formula & space group & system & functional & remark & result \\
\hline
HgAsP & P3m1, trigonal & (11$\bar{2}$0) face, 5.2 Å film & mBEEF & - & ionization energy 4.97 eV \\
Mg$_3$Bi$_2$ & R$\bar{3}$c, rhombohedral & (0001) face, 17.2 Å film & HSE06 & - & ionization energy 5.34 eV \\
Na2HgSe2 & I4/mmm & (100) surface, 10.6 Å film & MACE-MPA-0 (machine-learned potential) & - & surface energy 0.32 J/m2 \\
MoIr$_2$ & I4$_1$/amd, tetragonal & (0 0 1) face, 17.3 Å film & PBEsol & - & density of states within about 0.2 eV of the Fermi level 0.787 states/eV per atom \\
Al$_6$BP$_7$ & R3m, rhombohedral & neutral phosphorus monovacancy (V$_{P}$) (site 6 of 7), 42-atom cell & LDA & doubtful: the moment doesn't fit the electron count, so bands are partly filled on this k-mesh & net spin moment of the cell 0.833 μB; largest spin moment on one atom 0.358 μB \\
Ga2AlNP2 & P3m1 & In substituting for Al (next to 1 N), 25% In & HSE06 & - & calculated gap between filled and empty levels 0.040 eV \\
TiClI$_2$ & Cmcm, orthorhombic & neutral iodine monovacancy (V$_{I}$), 32-atom cell & r2SCAN+D3(BJ)-ATM & - & net spin moment of the cell 9 μB; largest spin moment on one atom 1.072 μB \\
Rb$_2$Pt$_3$S$_4$ & Fmmm, orthorhombic & neutral interstitial hydrogen (H$_{i}$), 36-atom cell, from the pure elements & HSE06 & doubtful: it includes the strain energy of another functional's geometry & defect formation energy 1.85 eV \\
MnCoGa & I4mm, tetragonal & (1 0 0) face, 5.9 Å film & r2SCAN & - & surface energy 1.95 J/m2 \\
Sn$_6$S$_5$ & C2/m, monoclinic & - & HSE06 & doubtful: it includes the strain energy of another functional's geometry & energy of formation -0.22 eV/atom \\
Ti$_6$In$_2$N & P$\bar{3}$m1, trigonal & - & r2SCAN & - & density of states within about 0.4 eV of the Fermi level 1.031 states/eV per atom \\
Ba6NO3F2 & C2/m & neutral O vacancy (site 1 of 2), 36-atom cell & r2SCAN & - & density of states within about 0.4 eV of the Fermi level 0.260 states/eV per atom \\